1. trigonal TaSbCl (P3m1), at a pressure of 2 GPa: PBE+D3(BJ) change in volume -3.594 %
2. trigonal Al2YbGdO6 (P-3m1), at a pressure of 5 GPa: PBEsol change in volume -2.501 %
3. rhombohedral GaAlIn2O6 (R3), at a pressure of 3 GPa: PBEsol change in volume -1.652 %
4. hexagonal SiO2 (P6322), at a pressure of 2 GPa: PBE change in volume -5.449 %